Simulation summary

MgGaAlSiN4 (space group I-4, tetragonal)
functional: r2SCAN meta-GGA
net magnetic moment μ: 0.00 μB/atom

AgTiS2 (space group P63/mmc, hexagonal)
functional: r2SCAN meta-GGA
net magnetic moment μ: 0.00 μB/atom

Cd4ZnO5 (space group R3m, rhombohedral)
functional: HSE06 hybrid DFT
net magnetic moment μ: 0.00 μB/atom

Ga3PTe3 (space group Pc, monoclinic)
functional: r2SCAN meta-GGA
net magnetic moment μ: 0.00 μB/atom